Computed values

| Formula | Space group | System | Functional | Result |
|---|---|---|---|---|
| In3GaAlSb5 | Cm | -1.5% biaxial strain in the (100) plane | PBE | distance from gallium to the furthest atom in its first coordination sphere 2.716 Å; out-of-plane strain normal to (100) 1.043 % |
| GaTaO₄ | Cmc2₁ | - | PBE | distance from gallium to the furthest atom in its first coordination sphere 2.072 Å |
| In10GaSn | C2 | -1.2% biaxial strain in the (001) plane | PBE | distance from gallium to the furthest atom in its first coordination sphere 3.408 Å; out-of-plane strain normal to (001) 1.426 % |
| In₂GaAl₃P₆ | Cm | -1% uniaxial deformation along [010] | PBEsol | distance from gallium to the furthest atom in its first coordination sphere 2.405 Å; average transverse strain 0.263 % |